Calculated properties

Crystal & Case & Method & Remark & Result \\
\hline
clean GaSb (110) & neutral Zn atom on Ga's site, surface cell area 1.58 nm² & rev-vdW-DF2//r2SCAN+rVV10 & r2SCAN+rVV10 missed its lab check & E(top layer) − E(layer 6) 0.07 eV; subsurface segregation energy from layer 6 to layer 2, negative if favored 0.03 eV; total-energy difference E$_{3rd}$ layer − E$_{6th}$ layer 0.02 eV; energy change on moving the atom from the sixth to the fourth layer 0.00 eV \\
clean InAs (110) & neutral P atom on As's site, surface cell area 1.57 nm² & ωB97M-V//r2SCAN+rVV10 & r2SCAN+rVV10 missed its lab check & E(top layer) − E(layer 6) 0.17 eV; subsurface segregation energy from layer 6 to layer 2, negative if favored 0.00 eV; total-energy difference E$_{3rd}$ layer − E$_{6th}$ layer 0.03 eV; energy change on moving the atom from the sixth to the fourth layer 0.00 eV \\
clean InP(001)-2×4 with mixed dimers & neutral B atom on In's site, 2.77 nm² cell & HSE06-D3(BJ)//r2SCAN+rVV10 & r2SCAN+rVV10 missed its lab check & E(top layer) − E(layer 6) 0.42 eV; segregation energy from the sixth atomic layer to the second atomic layer (a fourfold site next to two cations) (negative if favourable) 0.19 eV; segregation energy from the sixth atomic layer to the second atomic layer (a threefold site next to one cation) (negative if favourable) 0.12 eV; energy change on moving the atom from the sixth to the fourth layer -0.35 eV \\
Ge(110)-H surface & neutral In atom on Ge's site, surface cell area 1.36 nm² & rev-vdW-DF2//r2SCAN+rVV10 & r2SCAN+rVV10 missed its lab check & E(top layer) − E(layer 6) 0.03 eV; subsurface segregation energy from layer 6 to layer 2, negative if favored -0.05 eV; total-energy difference E$_{3rd}$ layer − E$_{6th}$ layer 0.01 eV; energy change on moving the atom from the sixth to the fourth layer -0.01 eV; segregation energy from the sixth layer to the top layer, with the top-layer site's H leaving as ½ H$_2$ (negative if favorable) -0.16 eV \\
clean AlN (10$\bar{1}$0) & neutral Sb atom on N's site, surface cell area 1.23 nm² & HSE06-D3(BJ)//r2SCAN+rVV10 & r2SCAN+rVV10 missed its lab check; includes a rearrangement of the surface & E(top layer) − E(layer 6) -6.52 eV; subsurface segregation energy from layer 6 to layer 2, negative if favored -4.30 eV; total-energy difference E$_{3rd}$ layer − E$_{6th}$ layer -0.78 eV; energy change on moving the atom from the sixth to the fourth layer -0.27 eV \\
clean GaAs(110) surface under −3.0% in-plane strain & neutral Sb atom on As's site, surface cell area 1.27 nm² & RPBE//r2SCAN+rVV10 & r2SCAN+rVV10 missed its lab check & E(top layer) − E(layer 6) -0.50 eV; subsurface segregation energy from layer 6 to layer 2, negative if favored -0.10 eV; total-energy difference E$_{3rd}$ layer − E$_{6th}$ layer -0.12 eV; energy change on moving the atom from the sixth to the fourth layer -0.01 eV \\
clean GaSb (110) & neutral O atom on Sb's site, surface cell area 1.58 nm² & RPBE//r2SCAN+rVV10 & r2SCAN+rVV10 missed its lab check; includes a rearrangement of the surface; the dopant has lost some of that site's bonds & E(top layer) − E(layer 6) -1.14 eV; subsurface segregation energy from layer 6 to layer 2, negative if favored -0.63 eV; total-energy difference E$_{3rd}$ layer − E$_{6th}$ layer 0.07 eV; energy change on moving the atom from the sixth to the fourth layer -0.10 eV \\
clean GaP(110) & neutral N atom on P's site, 1.25 nm² cell & rev-vdW-DF2//r2SCAN+rVV10 & r2SCAN+rVV10 missed its lab check & E(top layer) − E(layer 6) -0.13 eV; subsurface segregation energy from layer 6 to layer 2, negative if favored -0.24 eV; total-energy difference E$_{3rd}$ layer − E$_{6th}$ layer 0.08 eV; energy change on moving the atom from the sixth to the fourth layer -0.03 eV \\
clean AlN (10$\bar{1}$0) & neutral P atom on N's site, surface cell area 1.23 nm² & ωB97M-V//r2SCAN+rVV10 & r2SCAN+rVV10 missed its lab check & E(top layer) − E(layer 6) -3.13 eV; subsurface segregation energy from layer 6 to layer 2, negative if favored -0.87 eV; total-energy difference E$_{3rd}$ layer − E$_{6th}$ layer -0.44 eV; energy change on moving the atom from the sixth to the fourth layer -0.06 eV \\
clean GaAs(110) surface under −3.0% in-plane strain & neutral Al atom on Ga's site, surface cell area 1.27 nm² & RPBE//r2SCAN+rVV10 & r2SCAN+rVV10 missed its lab check & E(top layer) − E(layer 6) 0.25 eV; subsurface segregation energy from layer 6 to layer 2, negative if favored -0.01 eV; total-energy difference E$_{3rd}$ layer − E$_{6th}$ layer 0.01 eV; energy change on moving the atom from the sixth to the fourth layer 0.00 eV \\